Simulation summary

compound; case; functional; remark; quadrupole coupling C_Q of ²H [MHz]; field-gradient asymmetry η
amorphous In-Ga oxide (In:Ga = 2:1); "H atom (neighbours Ga at 1.80 Å (which has 4 O), In at 1.97 Å (4 O), In at 2.41 Å (5 O); nearest O at 2.43 and 2.58 Å) at an O vacancy holding one H (charge -1; as H on metal; the missing O was bonded to 2 In and 1 Ga; nearest metals Ga at 1.9 Å, In at 2.2 Å, In at 2.3 Å, In at 3.0 Å and In at 3.6 Å)"; HSE06 on r2SCAN geometries; "such values missed their lab check, which had only other elements; a learned potential made the glass; it may ionize in a larger cell; metals trap two of the electrons, and in HSE06 such forms are almost never as stable as charge +1; includes a lasting rearrangement of the glass"; 0.037; 0.81
amorphous InGaZnO_x (In/Ga/Zn molar ratio 4/1/1); "H atom (neighbours In at 1.92 Å (which has 4 O), In at 2.03 Å (5 O); nearest O at 2.73 and 2.90 Å) at an O vacancy holding one H (charge +1; as H on metal; the missing O was bonded to 3 In and 1 Zn; nearest metals In at 2.2 Å, In at 2.3 Å, Zn at 2.5 Å, In at 2.6 Å and Ga at 3.3 Å)"; HSE06 on r2SCAN geometries; "such values missed their lab check, which had only other elements; a learned potential made the glass"; 0.030; 0.84
a-In-Zn-O (cation ratio In:Zn = 2:1); "H atom (neighbours In at 1.87 Å (which has 5 O), In at 1.99 Å (5 O); nearest O at 2.45 and 2.66 Å) at an O vacancy holding one H (charge +1; as H on metal; the missing O was bonded to 4 In; nearest metals In at 1.9 Å, In at 2.1 Å, In at 2.4 Å, In at 2.6 Å and In at 3.3 Å)"; r²SCAN; "such values missed their lab check, which had only other elements; a learned potential made the glass"; 0.057; 0.13
amorphous InGaZnO_x (In/Ga/Zn molar ratio 2/1/1); "H atom (neighbours Zn at 1.64 Å (which has 3 O), Zn at 1.73 Å (3 O); nearest O at 2.67 and 2.71 Å) at an O vacancy with one H 2.3 Å away (charge -1; as H on metal; the missing O was bonded to 1 In, 1 Ga and 1 Zn; the metals nearest to the vacant site are Ga at 1.6 Å, In at 1.8 Å, Zn at 2.6 Å, Zn at 2.9 Å and Ga at 3.4 Å)"; HSE06 on r2SCAN geometries; "such values missed their lab check, which had only other elements; a learned potential made the glass; metals trap two of the electrons, and in HSE06 such forms are almost never as stable as charge +1"; 0.078; 0.23
a-In-Zn-O (cation ratio In:Zn = 5:1); "H atom (of a hydroxyl; nearest O at 0.993 and 1.79 Å; its O has In at 2.12 Å (which has 5 O), In at 2.21 Å (6 O)) at interstitial H (charge +1; as a hydroxyl; nearest metals In at 2.6 Å, In at 2.7 Å, In at 2.8 Å, In at 2.9 Å and In at 3.1 Å)"; HSE06 on r2SCAN geometries; "such values missed their lab check, which had only other elements; a learned potential made the glass"; 0.214; 0.07
low-density amorphous InGaZnO4 (5.24 g/cm³); "H atom (neighbours Ga at 1.53 Å (which has 3 O); nearest O at 2.36 and 2.53 Å) at an O vacancy with one H 3.9 Å away (charge -1; as H on metal; the missing O was bonded to 2 In and 1 Ga; the metals nearest to the vacant site are In at 1.6 Å, In at 2.0 Å, In at 2.9 Å, In at 3.5 Å and Ga at 3.5 Å)"; HSE06 on r2SCAN geometries; "such values missed their lab check, which had only other elements; a learned potential made the glass; metals trap two of the electrons, and in HSE06 such forms are almost never as stable as charge +1"; 0.087; 0.09
amorphous InGaZnO_x (In/Ga/Zn molar ratio 1/4/1); "H atom (neighbours Ga at 1.80 Å (which has 4 O), In at 1.92 Å (4 O); nearest O at 2.46 and 2.50 Å) at interstitial H (charge -1; as H on metal; nearest metals Ga at 1.8 Å, In at 1.9 Å, Ga at 2.8 Å, Ga at 3.0 Å and Zn at 3.2 Å)"; LAK on r2SCAN geometries; "such values missed their lab check, which had only other elements; a learned potential made the glass; usually not the lowest form at this charge; the sign means little, as η is near 1"; 0.035; 0.89
amorphous In-Zn oxide (In:Zn = 1:2); "H atom (of a hydroxyl; nearest O at 0.973 and 1.93 Å; its O has In at 2.22 Å (which has 6 O), In at 2.26 Å (6 O), Zn at 2.29 Å (5 O)) at interstitial H (charge +1; as a hydroxyl; nearest metals Zn at 2.3 Å, Zn at 2.5 Å, In at 2.7 Å, In at 2.7 Å and In at 2.7 Å)"; HSE06 on r2SCAN geometries; "such values missed their lab check, which had only other elements; a learned potential made the glass"; 0.272; 0.06
amorphous InGaZnO_x (In/Ga/Zn molar ratio 10/1/1); "H atom (neighbours In at 1.87 Å (which has 5 O), In at 2.20 Å (5 O); nearest O at 2.52 and 2.65 Å) at interstitial H (charge -1; as H on metal; nearest metals In at 1.9 Å, In at 2.2 Å, Ga at 2.9 Å, Zn at 2.9 Å and In at 3.1 Å)"; LAK on r2SCAN geometries; "such values missed their lab check, which had only other elements; a learned potential made the glass; usually not the lowest form at this charge"; 0.031; 0.81
a-Ga-Zn-O (cation ratio Ga:Zn = 2:1); "H atom (of a hydroxyl; nearest O at 0.973 and 2.12 Å; its O has Ga at 1.93 Å (which has 5 O), Zn at 2.08 Å (5 O), Zn at 2.16 Å (5 O)) at interstitial H (charge +1; as a hydroxyl; nearest metals Zn at 2.4 Å, Ga at 2.4 Å, Ga at 2.5 Å, Zn at 2.6 Å and Ga at 2.7 Å)"; HSE06 on r2SCAN geometries; "such values missed their lab check, which had only other elements; a learned potential made the glass"; 0.275; 0.03
a-In-Ga-O (cation ratio In:Ga = 1:2); "H atom (neighbours Ga at 1.63 Å (which has 4 O), Ga at 1.74 Å (4 O); nearest O at 2.28 and 2.47 Å) at an O vacancy holding one H (charge +1; as H on metal; the missing O was bonded to 3 Ga; nearest metals Ga at 1.7 Å, Ga at 1.9 Å, Ga at 2.2 Å, In at 3.2 Å and Ga at 3.7 Å)"; LAK on r2SCAN geometries; "such values missed their lab check, which had only other elements; a learned potential made the glass; includes a lasting rearrangement of the glass"; 0.066; 0.68
amorphous In-Ga oxide (In:Ga = 1:1); "H atom (neighbours Ga at 1.64 Å (which has 3 O), In at 1.85 Å (3 O); nearest O at 2.69 and 2.73 Å) at an O vacancy holding one H (charge -1; as H on metal; the missing O was bonded to 1 In and 2 Ga; nearest metals Ga at 1.7 Å, In at 2.0 Å, Ga at 3.0 Å, Ga at 3.5 Å and Ga at 3.5 Å)"; HSE06 on r2SCAN geometries; "such values missed their lab check, which had only other elements; a learned potential made the glass; it may ionize in a larger cell; metals trap two of the electrons, and in HSE06 such forms are almost never as stable as charge +1; includes a lasting rearrangement of the glass"; 0.087; 0.25
a-In-Ga-O (cation ratio In:Ga = 3:1); "H atom (of a hydroxyl; nearest O at 0.979 and 2.14 Å; its O has In at 2.19 Å (which has 6 O), In at 2.24 Å (6 O), In at 2.48 Å (6 O)) at interstitial H (charge +1; as a hydroxyl; nearest metals In at 2.5 Å, In at 2.7 Å, In at 2.9 Å, In at 3.0 Å and In at 3.1 Å)"; r²SCAN; "such values missed their lab check, which had only other elements; a learned potential made the glass"; 0.258; 0.04
amorphous InGaZnO_x (In/Ga/Zn molar ratio 1/2/1); "H atom (of a hydroxyl; nearest O at 1.005 and 1.61 Å; its O has Ga at 1.88 Å (which has 4 O), In at 2.11 Å (4 O)) at interstitial H (charge +1; as a hydroxyl; nearest metals Ga at 2.4 Å, Ga at 2.5 Å, In at 2.6 Å, Ga at 2.7 Å and In at 3.0 Å)"; r²SCAN; "such values missed their lab check, which had only other elements; a learned potential made the glass"; 0.177; 0.09
amorphous In-Ga-Zn oxide (In:Ga:Zn = 2:1:3); "H atom (neighbours Zn at 1.70 Å (which has 3 O), Zn at 1.80 Å (3 O); nearest O at 2.71 and 2.83 Å) at an O vacancy holding one H (charge -1; as H on metal; the missing O was bonded to 2 In and 2 Zn; nearest metals Zn at 1.8 Å, Zn at 1.9 Å, In at 2.4 Å, In at 3.1 Å and Zn at 3.5 Å)"; r²SCAN; "such values missed their lab check, which had only other elements; a learned potential made the glass; the structure isn't a minimum in HSE06; it may ionize in a larger cell; metals trap two of the electrons, and in HSE06 such forms are almost never as stable as charge +1"; 0.045; 0.27
amorphous InGaZnO_x (In/Ga/Zn molar ratio 1/3/2); "H atom (of a hydroxyl; nearest O at 0.965 and 2.18 Å; its O has Zn at 2.00 Å (which has 5 O), In at 2.26 Å (4 O)) at interstitial H (charge -1; as a hydroxyl; nearest metals Ga at 2.4 Å, Zn at 2.4 Å, In at 2.7 Å, Ga at 3.0 Å and Ga at 3.0 Å)"; HSE06 on r2SCAN geometries; "such values missed their lab check, which had only other elements; a learned potential made the glass; metals trap two of the electrons, and in HSE06 such forms are almost never as stable as charge +1"; 0.303; 0.02
amorphous InGaZnO_x (In/Ga/Zn molar ratio 2/3/1); "H atom (neighbours In at 1.92 Å (which has 5 O), In at 1.92 Å (5 O); nearest O at 2.51 and 2.60 Å) at interstitial H (charge -1; as H on metal; nearest metals In at 1.9 Å, In at 1.9 Å, In at 2.8 Å, Ga at 3.0 Å and Ga at 3.1 Å)"; HSE06 on r2SCAN geometries; "such values missed their lab check, which had only other elements; a learned potential made the glass; usually not the lowest form at this charge; includes a lasting rearrangement of the glass"; 0.064; 0.11
amorphous In-Ga-Zn oxide (In:Ga:Zn = 1:1:2); "H atom (neighbours Zn at 1.60 Å (which has 3 O), Zn at 1.75 Å (4 O); nearest O at 2.58 and 2.63 Å) at an O vacancy holding one H (charge -1; as H on metal; the missing O was bonded to 1 Ga and 2 Zn; nearest metals Zn at 1.6 Å, Ga at 1.7 Å, Zn at 2.1 Å, Zn at 3.2 Å and Ga at 3.3 Å)"; r²SCAN; "such values missed their lab check, which had only other elements; a learned potential made the glass; it may ionize in a larger cell; metals trap two of the electrons, and in HSE06 such forms are almost never as stable as charge +1"; 0.077; 0.21
a-In-Ga-O (cation ratio In:Ga = 1:5); "H atom (neighbours Ga at 1.58 Å (which has 4 O), Ga at 1.74 Å (4 O); nearest O at 2.38 and 2.39 Å) at an O vacancy holding one H (charge -1; as H on metal; the missing O was bonded to 3 Ga; nearest metals Ga at 1.6 Å, Ga at 1.8 Å, Ga at 2.5 Å, Ga at 3.4 Å and Ga at 3.6 Å)"; HSE06 on r2SCAN geometries; "such values missed their lab check, which had only other elements; a learned potential made the glass; metals trap two of the electrons, and in HSE06 such forms are almost never as stable as charge +1"; 0.116; 0.04
a-Ga-Zn-O (cation ratio Ga:Zn = 1:1); "H atom (neighbours Zn at 1.55 Å (which has 3 O), Zn at 2.20 Å (4 O); nearest O at 2.52 and 2.54 Å) at interstitial H (charge -1; as H on metal; nearest metals Zn at 1.6 Å, Zn at 2.2 Å, Zn at 2.4 Å, Zn at 2.8 Å and Ga at 2.8 Å)"; HSE06 on r2SCAN geometries; "such values missed their lab check, which had only other elements; a learned potential made the glass; usually not the lowest form at this charge; includes a lasting rearrangement of the glass"; 0.074; 0.04
amorphous In-Zn oxide (In:Zn = 1:5); "H atom (neighbours Zn at 1.67 Å (which has 3 O), Zn at 1.69 Å (3 O); nearest O at 2.57 and 2.61 Å) at an O vacancy holding one H (charge +1; as H on metal; the missing O was bonded to 4 Zn; nearest metals Zn at 1.9 Å, Zn at 2.0 Å, Zn at 2.2 Å, Zn at 2.3 Å and Zn at 2.7 Å)"; r²SCAN; "such values missed their lab check, which had only other elements; a learned potential made the glass"; 0.056; 0.57
a-Ga-Zn-O (cation ratio Ga:Zn = 5:1); "H atom (neighbours Ga at 1.63 Å (which has 4 O), Ga at 1.65 Å (4 O); nearest O at 2.38 and 2.38 Å) at interstitial H (charge -1; as H on metal; nearest metals Ga at 1.6 Å, Ga at 1.6 Å, Ga at 2.9 Å, Ga at 3.0 Å and Ga at 3.3 Å)"; r²SCAN; "such values missed their lab check, which had only other elements; a learned potential made the glass; usually not the lowest form at this charge"; 0.124; 0.03